Computed values

Task: estimate the r²SCAN+rVV10 result for hexagonal PtLaTe (P63/mmc, no. 194).
Answer: calculated band-gap energy 0.00 eV